Simulation summary

According to sX-LDA, the (0001) surface of AcAt3 in P63/m (4.9 Å film) has a calculated smallest direct gap of 3.810 eV.

At the PBEsol level, a (110)-oriented pyrite-type SiN₂ surface (7.9 Å thick) shows a calculated smallest direct gap of 0.570 eV.